- TiCl4 adsorbed on hydroxylated monoclinic ZrO2(-111), with 4.5 bridging OH per nm², coverage 0.75 per nm², intact: HSE06-D3//r2SCAN+rVV10 (remark: not checked against measurements; a bond of the surface opens) binding energy to the surface (negative if bound) -3.32 eV